NiCu10Al3 (space group P3m1), at 16 GPa by vdW-DF3-opt1 (remark: doubtful) → mean density of states in a window of roughly ±0.4 eV centred on E_F 0.377 states/eV per atom